Compound & Space group & Case & Theory & Remark & Result \\
\hline
rhombohedral LuScSbBi & #160 & (11$\bar{2}$0) facet, 6.4 Å slab & WC & - & electronic density of states near the Fermi level (within about 0.2 eV) 0.544 states/eV per atom \\
InSbSe3 & R3m & sheet, 1 layer & PBE+D3(BJ) & - & harmonic mean of the directional hole effective masses 0.380 m0 \\
orthorhombic TiNbGe$_4$ & #22 & - & MACE-MPA-0 (machine-learned potential) & - & Voigt–Reuss–Hill shear modulus 103.3 GPa; polycrystalline Young's modulus (Hill) 253.9 GPa; ν (Hill average) 0.229; longitudinal wave speed c$_L$ in a polycrystal 6.326 km/s; S-wave velocity of the polycrystalline material 3.750 km/s; Debye temperature from elastic constants 488.2 K \\
HgCdTe2 & I-42d & - & DFT-PBEsol & doubtful: the k-mesh, or the interpolation on it, may be too coarse & Voigt–Reuss–Hill shear modulus 12.50 GPa; polycrystalline Young's modulus (Hill) 34.09 GPa; elastic stiffness constant C$_{11}$ 51.27 GPa; elastic stiffness constant C$_{12}$ 36.69 GPa; elastic stiffness constant C$_{13}$ 36.77 GPa; elastic stiffness constant C$_{33}$ 51.47 GPa \\
monoclinic W$_2$Te$_3$S & #8 & two-dimensional structure, 1 ML & rev-vdW-DF2 & - & valence band maximum below the vacuum level 5.0 eV \\
LiAsSe2 & Cc & (010) surface, 10.8 Å film & DFT-PBEsol & - & surface formation energy 0.2 J/m^2 \\
PbZnSSe & P63mc & - & DFT-PBE & - & E$_f$ -0.5 eV/atom \\
SnSb & - & (100)-cut slab, roughly 15 Å in thickness, outermost Sn sites occupied by Pb & WC & doubtful: the average over energy may be far from the value at the Fermi level itself, and can even change the other way & electronic density of states near the Fermi level (within about 0.2 eV) 0.445 states/eV per atom \\